Calculated properties

At the ωB97X-D3(BJ) level, the product complex (PC) for the ligand exchange Nb(CH₃)₃Cl₂(g) + Zn(C₂H₅)₂(g) → Nb(C₂H₅)(CH₃)₃Cl(g) + Zn(C₂H₅)Cl(g) (spin multiplicity 1) shows a distance between the Zn and Cl atoms that become bonded in the reaction of 2.29 angstrom and a Zn-Cl Mayer bond order (bond formed by the reaction) of 0.56.